Simulation summary

| Crystal | Space group | Case | Functional | Remark | Result |
|---|---|---|---|---|---|
| cubic AlRu | Pm-3m | Sn diffusion via vacancies, on Ru's site, paired with a vacancy of Ru | r2SCAN meta-GGA | - | Bader charge on Sn in the most stable configuration -0.53 e; magnetic moment of the tin atom in the minimum-energy configuration 0.0 μB; defect relaxation volume in the ground state 7.8 Å3; closest Sn-Al contact in the lowest-energy structure 2.75 Å; closest Sn-Ru contact in the lowest-energy structure 2.81 Å |
| clean Mo(110) | - | Sn atom (in C4H12N2Sn; bonded to 2 N, and to 4 Mo of the surface) of reacted Sn(NMe2)4 (split into C4H12N2Sn (on Mo) and 2 × C2H6N (on Mo)), coverage 0.89 per nm² | r2SCAN on r2SCAN+rVV10 geometries | other products may be lower | ground-state Bader charge of Sn 0.74 e; net Bader charge of the core-ionized tin atom, core-hole charge included 0.65 e; core-hole-induced increase in the adsorbate's Bader electron count (overestimates CT) 1.04 |
| one Sn atom on free-standing monolayer 1H-WS2 with two neighbouring S vacancies in the upper face | - | where it lands from above | r2SCAN+rVV10 | - | net Bader charge of Sn 0.45 e; Sn magnetic moment (Hirshfeld) 0.35 μB; M_tot 2 μB; shortest Sn-W distance 2.94 Å |
| monoclinic HfO2 | P21/c | substitutional Sn impurity at the Hf site adjacent to interstitial N, charge -1, on the O site with 3 Hf at 2.04 to 2.14 Å, atom: Sn with 1 N at 2.06 Å and 6 O at 2.07 to 2.29 Å, part of the defect | r2SCAN meta-GGA | - | ground-state Bader charge of Sn 2.48 e |